PBE0-D3(BJ)//ωB97X-D3(BJ) run on the gas-phase dissociative ionization e⁻ + GeH3F → GeH3 + F⁺ + 2 e⁻ (remark: not checked against measurements) finished: thermochemical threshold energy at 0 K = 22.62 eV